Computed values

[PBEsol ΔSCF on r²SCAN+rVV10 geometries] fluorinated monoclinic HfO2(001), with 7.6 bridging F per nm², surface O atom (bonded to 2 Hf, and to Hf of the adsorbate; 0.2 Å below the adsorbate-free surface's top heavy atom) beside intact adsorbed HfCl4, coverage 0.95 per nm² (remark: its lab check passed, but had no case like this; one of several forms of this termination; the surface is metastable, as it has a lower form): O 1s core-level binding energy (CLBE, from the surface's pre-adsorption vacuum level, aligned to one measured peak) = 536.60 eV, XPS chemical shift of O 1s from the substrate component = 0.09 eV
[optB86b-vdW on r²SCAN geometries] TiC (Fm-3m), Mn on Ti's site, rich limits set by the pure elements or spontaneous vacancies, ignoring other compounds (remark: not checked against measurements): solution energy of Mn under Ti-rich conditions, relative to bulk Mn = 1.51 eV, solution energy of Mn under C-rich conditions, relative to bulk Mn = 0.65 eV
[DLPNO-CCSD(T)/CBS//B3LYP-D4 plus ωB97M-V/SMD solvation with no outer waters and a literature proton hydration energy] aqueous-phase deprotonation step [TaF₃(OH)₂(H₂O)] → [TaOF₃(OH)(H₂O)]⁻ + H⁺ (remark: the same calculation in ωB97M-V/SMD missed its lab check; the method's mean absolute error on like measurements is 4.4 log units): −log₁₀ K_a (T = 25 °C) = -3.5
[B3LYP-D4/C-PCM] second intermediate in the aqueous oxidation of the Ge-Si bond of GeH(SiH3)2-SiH3 (a cluster model of SiGe) by HO2⁻, 3 further explicit waters, etchant at 1 mol/L, multistep oxidation; at this point: with the bond broken and nothing in its place: length of the Ge–Si bond to the leaving group = 4.248 Å
[CCSD(T)//ωB97X-D3(BJ)] the gas-phase oxidative addition RhCl(CO) + CH4 → RhH(CH3)Cl(CO) (remark: the same calculation in ωB97M-V missed its lab check on activation energies; its basis overbinds saddles with such heavy atoms, so the barrier is probably too low): ΔH‡ (298 K, singlet path, vs. separated reactants) = -19.2 kJ mol⁻¹
[r²SCAN ΔSCF on HSE06 geometries] amorphous HfO₂ film on amorphous InGaZnO₄, O atom (bonded to 3 Hf at 2.06 to 2.24 Å; 1.9 Å into the amorphous HfO2 from the interface) in a stack (remark: atoms' shifts narrowly missed their lab check; one small model of the interface; the band offset between the layers probably has the wrong sign): ΔBE(O 1s) vs. the amorphous InGaZnO₄ interior mean = -0.40 eV
[r²SCAN+rVV10] adsorbate-free Cu(111), C atom (in C6H16NSi; bonded to 3 H and C; one of 4 alike) of reacted SiH3(NiPr2) (split into C6H16NSi (on Cu) and H (on Cu)), 1.14 nm⁻² coverage (remark: other products may be lower): length of the C–H bond = 1.09 Å, r(C-C) = 1.53 Å, z − z(top heavy atom of the adsorbate-free surface) = 5.3 Å
[LAK on r²SCAN geometries] amorphous InGaZnO4 of low density (5.24 g/cm³), Ga atom (bonded to 4 O; 3.15 Å from the defect) at interstitial H (charge +1; as a hydroxyl; nearest metals Ga at 2.4 Å, Ga at 2.5 Å, Zn at 2.9 Å, Zn at 3.1 Å and Ga at 3.2 Å) (remark: such values missed their lab check; a learned potential made the glass): ⁷¹Ga NMR quadrupolar coupling parameter C_Q = 9.6 MHz
[r²SCAN+rVV10] COS on O-precovered Ir(111) (quarter monolayer, fcc hollows, 2×2 periodicity), associative (non-dissociative) adsorption at 0.98 nm⁻² (remark: at best metastable, as a reacted form is lower in r2SCAN+rVV10): surface deformation energy = 0.24 eV, adsorbate deformation energy = 2.12 eV, adsorbate-surface interaction energy E_int at the adsorbed geometry = -3.51 eV, E_ads,nl (nonlocal dispersion part of the adsorption energy) = -0.38 eV, change in zero-point energy upon adsorption = 0.01 eV, largest harmonic wavenumber of the adsorbed species = 1763 cm-1
[r²SCAN+rVV10] antipolar Pbca ZrO₂ co-doped with 6.25% La and 6.25% Y on the cation sublattice and charge-compensated by 3.12% vacancies on the O sublattice, fully relaxed, single Zr₂₈La₂Y₂O₆₂ SQS (remark: not checked against measurements): shortest pseudocubic lattice parameter = 5.138 Å, intermediate pseudocubic lattice constant = 5.149 Å, longest pseudocubic lattice parameter = 5.263 Å
[r²SCAN] amorphous In-Ga-Zn oxide (In:Ga:Zn = 2:1:2), 14 Ga atoms, defect-free, quenched sample 2 (remark: such values missed their lab check; a learned potential made the glass): mean absolute ⁷¹Ga NQCC (C_Q) over all Ga nuclei = 17.2 MHz, magnitude of the ⁷¹Ga quadrupole coupling constant C_Q averaged over the 7 atoms with 4 O nearest neighbors = 15.5 MHz, magnitude of the ⁷¹Ga quadrupole coupling constant C_Q averaged over the 7 atoms with 5 O nearest neighbors = 18.9 MHz
[RPBE on rescaled rev-vdW-DF2 geometries] ferromagnetic Co(0001) with one Co atom at a depth of 1.9 Å replaced by Sn (remark: the same calculation in rev-vdW-DF2 missed its lab check on pure metals): substitution energy (Sn taken from solid α-Sn, Co returned to ferromagnetic solid Co) = 1.07 eV, E_seg (vs. equivalent site 4.0 Å deep, negative when this site is preferred) = 0.22 eV